[SevenNet-l3i5 (machine-learned potential)] yttrium indium aluminum nitride (YInAlN3) in P21: lowest optical phonon at the zone centre (negative if imaginary) = 108.2 cm⁻¹
[AM05] SnVS2Se2, two-dimensional crystal, uniaxial strain of -0.75% in the sheet plane, transverse to the shortest primitive vector: work function = 5.51 eV
[DFT-PBEsol] ordered Ni3Ga0.5Al0.5 in P4/mmm: volume = 10.9 Å³ per atom
[DFT-PBE] tantalum iridium oxide (TaIr3O8) in Cmmm: density = 10.82 g/cm³, mean distance to the nearest neighbour = 1.999 Å, lattice constant a = 6.519 Å, lattice constant b = 6.628 Å, lattice constant c = 6.290 Å, mean distance from the Ir site to its 6 nearest neighbours = 2.028 Å
[PBE+D2] NbSbCl in R3m (remark: doubtful: it includes the strain energy of another functional's geometry): formation energy = -0.47 eV per atom
[DFT-r2SCAN] yttrium niobium oxide (YNbO4) in P-4m2: formation energy = -3.27 eV per atom
[PET-OMat-S (machine-learned potential)] Ni3GeSi2 in P21/m, +2% equibiaxial strain in (001): energy relative to the unstrained cell = 7.058 meV/atom, mean in-plane stress, positive in tension = 4.403 GPa
[SevenNet-0 (machine-learned potential)] Li2TaNbSe6 in R3: lowest optical phonon at the zone centre (negative if imaginary) = 20.26 cm⁻¹